{"compound": "tetragonal Ca2C", "space_group": "P42/mnm", "method": "r2SCAN meta-GGA", "formation energy [eV/atom]": 0.23}
{"compound": "triclinic AlNbO3", "space_group": "P-1", "method": "r2SCAN meta-GGA", "formation energy [eV/atom]": -2.86}
{"compound": "monoclinic MgGaAt5", "space_group": "P21/m", "method": "r2SCAN+rVV10", "formation energy [eV/atom]": -0.60}
{"compound": "cubic Cu2Te", "lab value": "Cu2Te (phase not stated): formation enthalpy = -10 kcal/mol (298 K)", "method": "r2SCAN meta-GGA", "formation energy [eV/atom]": 0.09}